Computed values

We ran TASK on Al-on-Ga substitutional defect near the amorphous Al2O3/amorphous InGa3Zn2O8 heterointerface (layer: amorphous InGa3Zn2O8, distance from interface 1: 0.3 Å, bonded atoms: 4 O) (remark: one site in one model; shallow levels aren't counted) and found that its stable charge across the gap of amorphous InGa3Zn2O8 is 0.00 e. When oxygen vacancy with incorporated hydrogen near the interface between amorphous HfO2 and the amorphous InGa3Zn2O8 beneath it (1.4 Å deep in a-InGa3Zn2O8, measured from interface 1) is calculated with HSE06 (remark: one site in one model; shallow levels aren't counted; the passivant doesn't stay bonded at the defect; includes a wider rearrangement of the stack; its depth differs with its charge), the stable charge across the gap of amorphous InGa3Zn2O8 is 3 e.